Calculated properties

| crystal | space group | theory | remark | calculated band gap [eV] |
|---|---|---|---|---|
| AlSnSbO$_6$ | P$\bar{3}$1c | DFT (r2SCAN) | - | 2.51 |
| SnTaF$_7$ | P2$_1$/m | hybrid DFT (HSE06) | - | 5.58 |
| K$_2$NpI$_2$Cl$_4$ | I4/mmm | r2SCAN+U | - | 2.27 |
| HfSn(BO$_3$)$_2$ | R$\bar{3}$ | hybrid DFT (HSE06) | - | 4.86 |
| ErICl$_2$ | C2/m | hybrid DFT (HSE06) | 4f levels left out | 4.51 |
| Rb$_2$NpPuS$_4$ | P2/m | hybrid DFT (HSE06) | - | 1.45 |
| ZnNiGe$_2$O$_6$ | P2$_1$/c | hybrid DFT (HSE06) | - | 3.77 |
| Cs$_2$K$_3$TlF$_6$ | C2/m | DFT (r2SCAN) | - | 4.60 |